compound; space group; system; theory; remark; result
cubic Cu7Sn; Fm-3m, no. 225; -; rVV10; -; mean density of states in a window of roughly ±0.2 eV centred on E_F 0.297 states/eV per atom
cubic Ni2SnO4; Fd-3m, no. 227; constrained to the Ni2GeO4 lattice; HSE06; without LO-TO splitting; highest Γ-point phonon frequency 828 cm^-1
trigonal CdTiTeO6; P312, no. 149; -; mTASK; -; electron effective mass 0.64 m_0
trigonal K6OTe2; P-3m1, no. 164; -; mBJ; doubtful; hole effective mass (harmonic mean over directions) 3.443 m_0
GaAlP2; R3m; -; LDA; -; volume 20.0 Å^3/atom
cubic Ir2SnPb3; Pn-3m, no. 224; -; r²SCAN; -; "largest normal-mode wavenumber at the simulation cell's Brillouin-zone center 135.1 cm^-1; ΔE_mix vs. Fm-3m IrSn2 and Fm-3m IrPb2 25.90 meV/atom"
NaMgCuF6; P312; -; PBEsol; -; "elastic stiffness coefficient c44 17.31 GPa; maximum local spin moment 1.120 μB; ν (Hill average) 0.278; longitudinal sound velocity v_l (polycrystalline) 4.620 km s⁻¹; polycrystalline shear wave velocity 2.562 km s⁻¹; θ_D from elastic constants 365.6 K"
orthorhombic scandium(III) selenide; Immm, no. 71; ε_[010] = +0.5%, uniaxial; LDA; -; "energy relative to the unstrained structure 0.294 meV/atom; axial stress under uniaxial loading (tensile positive) 0.810 GPa"
monoclinic Rb2AuCuS2; C2/m, no. 12; -; PBEsol; -; E_form -0.74 eV atom⁻¹
monoclinic Fr2Ga2Sb2O; C2/m, no. 12; -; r²SCANh; -; calculated band gap 0.95 eV
trigonal ZrTi5N6; P-3m1, no. 164; -; HSE06; -; mean density of states in a window of roughly ±0.4 eV centred on E_F 0.331 states/eV per atom
tetragonal Rb3O4F; I4/mmm, no. 139; -; SevenNet-l3i5 (machine-learned potential); -; E_form -1.31 eV atom⁻¹
Sr2ZnO2ClBr; I4mm; -; HSE06; -; calculated band gap 3.12 eV
trigonal CsYSe2; P-3m1, no. 164; -; PBEsol; -; "lowest optical phonon frequency at Γ (imaginary shown as negative) 47.30 cm^-1; direction-averaged optical dielectric constant 5.771; mean long-wavelength refractive index 2.402"
L12 PtPd3; -; -; optB86b-vdW; -; mean density of states in a window of roughly ±0.2 eV centred on E_F 1.921 states/eV per atom
Ag3Au3TaNbS8; C222; -; r²SCAN+D3(BJ); -; E_form -0.48 eV atom⁻¹
trigonal Ti2Nb4CN5; P3m1, no. 156; -; PBEsol+DMFT; -; "max. long-lived d moment (PM state) 0.223 μB; maximum short-time (τ = 0) d-shell moment 1.631 μB; quasiparticle mass enhancement factor m*/m_b 1.212"
tetragonal TaSiP; P4/nmm, no. 129; -; r²SCAN; -; "mass density 8.808 g cm⁻³; average nearest-neighbor distance 2.551 Å; lattice constant a 3.425 Å; length of lattice vector c 7.714 Å; average distance from the P site to its 9 nearest neighbors 2.759 Å"
orthorhombic BaPbSn2F8; Imm2, no. 44; -; PBEsol; -; mean Pb–neighbor distance (8 nearest neighbors) 2.577 Å
Cs2Mg2Si2O7; P-31m; -; LAK; doubtful: it includes the strain energy of another functional's geometry; E_form -2.60 eV atom⁻¹
Mg2CdHgZn2Te6; P2; -; r²SCAN; -; volume 29.1 Å^3/atom
orthorhombic Ba2PtAu; Amm2, no. 38; at p = 1.5 GPa; N12; -; volume 30.0 Å^3/atom
trigonal In2AlP2As; P3m1, no. 156; biaxially strained by -4.5% in the (0001) plane, cell otherwise fixed; r²SCAN; -; "average nearest-neighbor distance 2.405 Å; shortest In–neighbor distance in the first coordination shell 2.464 Å; maximum first-shell bond length around indium 2.581 Å"
tetragonal silver tetraiodozincate; I-4, no. 82; -; HSE06; -; θ_D from elastic constants 113.1 K